| Formula | Symmetry | System | Theory | Remark | Result |
|---|---|---|---|---|---|
| Ti(NH)I adsorbed on N/Ti-terminated TiN(100) | - | - | rev-vdW-DF2 | - | q_Bader(ads) -0.27 e; ΔWF on adsorption, 1.07 nm² per adsorbate 0.63 eV; highest harmonic vibrational frequency of the adsorbate 3437 cm⁻¹ |
| the gas-phase reaction cyclo[C(CH2CH3)(SiH3)CHCHCHCH] → cyclo[C(CHCH3)CHCHCHCH] + SiH4 | - | - | transition-state theory on PBE0-D3(BJ) with Lindemann falloff | the same calculation in ωB97M-V missed its lab check on main-group rates | log10(k_uni/s⁻¹) at 300 °C, 100 Pa N2 buffer gas -11.3 |
| the second transition state in the aqueous cleavage of the Ga-O bond of Ga(OH)2(H2O)-OGa(OH)2(H2O) (a cluster model of Ga2O3) by HF | - | 3 further explicit waters, etchant at 1 mol/L, a path on which the metal first binds the new group; at this point: Ga-O breaks | ωB97M-V/SMD//B3LYP-D4 | - | Wiberg bond index (WBI) for the Ga-O bond to the departing group 0.12; IAO net charge q(Ga) of the central atom 1.41 e; partial charge on the leaving oxygen from intrinsic atomic orbital analysis -0.88 e |
| SiBr2 adsorbed on Si-terminated ZrSi2(021) (axes c < a < b) | - | - | optB88-vdW//rev-vdW-DF2 | the same calculation in rev-vdW-DF2 missed its lab check; some starts fell apart, so it may be short-lived | adsorbate binding energy (negative = attractive) -2.33 eV; formation energy taking HBr(g), SiH4(g) and H2(g) as reference states -2.60 eV |
| monoclinic HfO2 | P21/c, no. 14 | pair made of N substituting for O and an interstitial H atom (N_O–H_i), O site with Hf coordination number 4 and average bond distance 2.20 Å, supercell moment 1 μB for charge -1, 0 μB for charge -2, metastable atomic arrangement for charge -1 | DD-r²SCAN + one-dimensional multiphonon theory with HSE06 coupling | one charge is never the lowest (negative U); the pair isn't bound at some charges; the host also self-traps holes; from an extrapolated curve; other routes probably dominate; near or past the s-wave limit, so it only shows fast capture; such values missed their lab check badly, and real capture can be far faster | direct multiphonon hole capture cross-section at room temperature, charge state -2 5.2e-19 cm² |
| the aqueous equilibrium [Ru(H2O)6]²⁺ + NH2OH ⇌ [Ru(NH2OH)(H2O)5]²⁺ + H2O | - | ligand, in any protonation state: hydroxylamine | r²SCAN-D4/SMD//B3LYP-D4 with 12 explicit outer waters | the same calculation in ωB97M-V/SMD missed its lab check; the method's mean absolute error on like measurements is 1.9 log units; a structure keeps a stray imaginary mode | log10 of the association constant at 25 °C 12.0 |
| chlorine–cadmium neutral-atom pair in isolation | - | lowest-energy spin-unrestricted solution found | scalar-relativistic r²SCAN | - | net number of unpaired spins at a separation of 0.25 Å 1; net number of unpaired spins at a separation of 0.3 Å 1; net number of unpaired spins at a separation of 0.35 Å 1; net number of unpaired spins at a separation of 0.4 Å 1; net number of unpaired spins at a separation of 0.5 Å 1; net number of unpaired spins at a separation of 0.6 Å 1 |
| Si0.5Ge0.5(100)-(2×1):H surface (one H per dimer atom) | - | reaction Si-H* + SiH3(NiPr2) → Si-SiH3* + HNiPr2 (ligand exchange on a hydrogen-ended surface), 1.22 nm² surface cell | r²SCAN+rVV10 | not checked against measurements; one random arrangement of the alloy | reactant adsorption energy (negative if bound) -0.45 eV; net reaction energy including product desorption, from separated reactants to separated products -0.03 eV |
| α-cristobalite SiO2 (101) with silanol number α_OH = 4.9 nm⁻² (single silanols) | - | O atom (in C2H5Cl2HfO2; bonded to H, C and Hf) of the adsorbed product of the step O-HfCl3* + glycol → O-HfCl2(OCH2CH2OH)* + HCl (earlier: HfCl4 binds at O-H and loses Cl as HCl), 0.61 nm⁻² coverage | r²SCAN+rVV10 | the product may have lower forms | internuclear distance of the oxygen-hydrogen bond 0.96 Å; internuclear distance of the oxygen-carbon bond 1.45 Å; internuclear distance of the oxygen-hafnium bond 2.32 Å; height above the topmost non-hydrogen atom of the adsorbate-free surface 2.8 Å |
| substitutional Cl at the O site in a-InGaZnO with In:Ga:Zn = 1:3:2 | - | on the oxygen site formerly bound to gallium at 1.79 Å, zinc at 1.94 and 2.10 Å and indium at 2.41 Å | r²SCAN | a learned potential made the glass; not checked against measurements; one site in one model; the ion has left its site, so it's more like an interstitial near a neutral vacancy | (+/-) thermodynamic transition level below the conduction band edge 0.07 eV |
| amorphous Ta2O5 with 4.7 OH per nm² | - | reaction O-H* + RuCp2 → O-Ru(C5H5)* + CpH (RuCp2 = bis(cyclopentadienyl)ruthenium), 1.27 nm² cell | ωB97M-V//r²SCAN+rVV10 | r2SCAN+rVV10 missed its lab check on barriers; one patch of a glass that a learned potential made; the slab has a lower form | energy barrier with respect to the adsorbed state 1.61 eV; TS energy relative to separated reactants 0.41 eV |
| clean Ru(0001) | - | band of the C-H stretch of CH3 bonded to N (the 2nd highest in wavenumber of 5 such; 4 modes per cell) at the reacting site after the step Hf(NMe2)4 → Hf(NMe2)3* + NMe2*, cell area 1.0 nm² | PBEsol | the product may have lower forms | average length of the stretching bonds 1.113 Å |
| GaF3(01-12) with a single extra GaF3 formula unit | - | reaction Ga* + 3 F* + CH4(g) → GaF2(CH3)(g) + HF(g) at the added Ga atom (originally bonded to 6 F), 2.01 nm² surface cell | RPBE//r²SCAN+rVV10 | r2SCAN+rVV10 missed its lab check on which materials etch | overall reaction energy per removed atom 1.44 eV |
| β-Si3N4 | - | pair made of Ge substituting for Si and a Si monovacancy (Ge_Si–V_Si), charge -1, spin 1/2, about C1 symmetry, nucleus: Si with 4 N at 1.69 to 1.74 Å, 1.69 Å from the atom with the most spin | HSE06 | - | site spin magnetisation (Voronoi-cell integration) 0.011 electrons; PAW-sphere s spin population of the atom -0.003 electrons; l = 1 component of the spin population in the atom's PAW sphere -0.004 electrons; d-projected spin magnetization within the atom's PAW sphere 0.010 electrons |
| Si(100)-(2×1)-H with singly H-terminated dimer atoms | - | reaction Si-H* + SiMe3(NEt2) → Si-SiMe3* + HNEt2 (ligand exchange on a hydrogen-ended surface), 1.18 nm² surface cell | ωB97M-V//r²SCAN+rVV10 with a CCSD(T) cluster correction | not checked against measurements | activation energy with respect to the adsorbed reactant 1.33 eV; transition state energy with respect to the isolated reactants 0.66 eV; reverse activation barrier measured from the adsorbed final state 1.02 eV; overall reaction barrier, maximum energy rise from any state to a subsequent state, including product desorption 1.33 eV |
| Ti5Si3 | P63/mcm | Pt migration by the interstitial mechanism | optB86b-vdW on r²SCAN geometries | not checked against measurements | E_m along [001] 0.44 eV; 3D migration barrier 2.95 eV; transition-state solution energy of Pt, highest saddle, vs. elemental bulk Pt 0.58 eV |